Simulation summary

[PBEsol] Cd2SSe (space group P3m1, trigonal), -0.75% uniaxial strain along [0001]: calculated smallest direct gap = 0.693 eV
[HSE06@PBE] MoSeS (space group P-6m2), +0.75% biaxial strain in the (0001) plane: calculated smallest direct gap = 1.943 eV
[MS2] Zr3Si5C8 (space group P-4, tetragonal), +0.5% biaxial strain in the (100) plane: calculated smallest direct gap = 0.610 eV
[HSE06@PBE] Cd2ZnTe3 (space group Cm, monoclinic), -1% uniaxial strain along [001]: calculated smallest direct gap = 1.305 eV
[HSE06@PBE] Sn2GeSiO8 (space group I-4, tetragonal), +0.8% biaxial strain in the (110) plane: calculated smallest direct gap = 3.306 eV
[GFN1-xTB (tight binding)] wurtzite SiGe, -4.5% uniaxial strain along [11-20] (remark: doubtful: the gap is so narrow that the bands may be crossed or inverted): calculated smallest direct gap = 0.939 eV
[HSE06@PBE] Ru4GeSi3 (space group R3), +1.2% uniaxial strain along [0001] (remark: doubtful: the step to a band edge, which was taken from another method's bands, may not hold here): calculated smallest direct gap = 0.376 eV
[HSE06@PBE] W3MoSe6Te2 (space group Pmm2, orthorhombic), +2% uniaxial strain along [001], other dimensions held: calculated smallest direct gap = 1.363 eV